DFT results

a-InGaZnO4, In atom (bonded to 6 O; 3.08 Å from the defect) at interstitial H (charge +1; as a hydroxyl; nearest metals Ga at 2.5 Å, Zn at 2.5 Å, Zn at 2.5 Å, Zn at 2.6 Å and Ga at 3.0 Å) by r2SCAN meta-GGA (remark: not checked against measurements; a learned potential made the glass; without the cell's charged background, about 0.2 eV higher per unit of positive charge; with the core hole its sign may differ) => initial-state In 1s core-level binding energy shift relative to the In average in the defect-free film 0.33 eV, ΔEB(In 1s, initial state) with respect to the same site in the defect-free cell 0.28 eV